crystal, symmetry, case, method, result
Ni2GaAs, "Pmn21, orthorhombic", -, DFT (LDA), formation energy -0.4 eV per atom
2H-WSSe, "P63mc, hexagonal", "2D sheet, 2 layers thick", PET-OMat-S+D3(BJ) (machine-learned potential), cleaving energy 0.6 J m⁻²